Crystal, Symmetry, Method, Maximum spin magnetic moment on a single atom [μ_B]
monoclinic RbV4O8, "Cm, monoclinic", PBE+U, 1.850